DFT results

With r²SCAN, we obtain for La3AgSi2 (Pnma) a magnetisation of 0.13 T and a spin polarisation at Fermi level of 56 %.

Calculations on BaRh4As2 (P42/mnm) with r²SCAN yield a permittivity at 633 nm (ε1) of -6.9 and a permittivity at 633 nm (ε2) of 24.